DFT results

- trigonal MoN4Ta2W [P3m1], As-for-N substitution (next to 6 Ta), 1-in-16 replacement: SOGGA density of states within about 0.4 eV of the Fermi level 0.311 states/eV per atom
- rhombohedral Cu3Ni [R-3m]: MS-B86bl density of states within about 0.4 eV of the Fermi level 0.626 states/eV per atom
- Mn3Co2Pt2Ni5 [Pm], Ag substituting for Pt (next to 4 Co, 4 Mn, 2 Ni and 2 Pt), 1 in 4: DFT-PBEsol density of states within about 0.4 eV of the Fermi level 1.250 states/eV per atom, spin polarisation near the Fermi level 9.05 %, net spin moment of the cell 28.96 μB, largest spin moment on one atom 3.140 μB
- Pd5In2Ge [Pbam]: DFT-r2SCAN density of states within about 0.4 eV of the Fermi level 0.342 states/eV per atom
- ZrPd6In [P4/mmm], Hf substituting for Zr, 1 in 4: DFT-PBEsol (remark: doubtful: the average over energy may be far from the value at the Fermi level itself, and can even change the other way) density of states within about 0.4 eV of the Fermi level 0.464 states/eV per atom
- Ca2PdZn7 [P-4m2]: mBEEF (remark: doubtful) density of states within about 0.4 eV of the Fermi level 0.378 states/eV per atom
- theta-Al2Cu [I4/mcm], Ni-for-Al substitution, x_Ni = 25%: DFT-PBEsol density of states within about 0.4 eV of the Fermi level 0.415 states/eV per atom
- GeSi8C [R3m], Pb substituting for Si (site 1 of 8), 1 in 32: GFN1-xTB (tight binding) density of states within about 0.4 eV of the Fermi level 0.189 states/eV per atom